Calculated properties

formula; case; functional; remark; ¹⁷O CQ [MHz]; N↑ − N↓ in the atom's Voronoi cell [electrons]
zircon (ZrSiO4); substitutional N impurity at the O site paired with a substitutional F impurity at the O site (N_O–F_O), charge -1, spin 1/2, about Cs symmetry, nucleus: O with 1 Si at 1.62 Å and 2 Zr at 2.14 to 2.27 Å, 2.27 Å from the atom with the most spin; r²SCAN on HSE06 geometries; this charge is never the stable one; -2.92; 0.007
monoclinic HfO2; substitutional Sr impurity at the Hf site paired with a substitutional S impurity at the O site (Sr_Hf–S_O), charge -1, spin 1/2, on the O site with 3 Hf at a mean 2.08 Å, about C1 symmetry, nucleus: O with 3 Hf at 2.06 to 2.25 Å and 1 S at 2.33 Å, 2.33 Å from the atom with the most spin; r²SCAN on HSE06 geometries; this charge is never the stable one; -3.02; 0.277